Computed values

[SCAN+rVV10] In2P2Sr (space group P63/mmc, no. 194): formation energy = -0.75 eV per atom